Simulation summary

rev-vdW-DF2 gives CH₃CH(CH₃)OH(ads) on Mo(110) precovered with cyclopentadienyl (Cp) groups at 2.3 per nm² (surface cell area 1.75 nm²) (remark: this method missed its lab check on clean surfaces; the clean surface's cell may differ in width) a change in adsorption energy relative to the clean surface (positive = weaker binding) of 0.22 eV.
optB88-vdW//rev-vdW-DF2 gives Rh(acac)(CO)2 adsorbed on Rh(211) precovered with 11.2 H per nm² (1.78 nm² cell, acac: acetylacetonate) (remark: the same calculation in rev-vdW-DF2 missed its lab check on clean surfaces; an adsorbed state may be short-lived) a change in adsorption energy relative to the clean surface (positive = weaker binding) of 1.22 eV.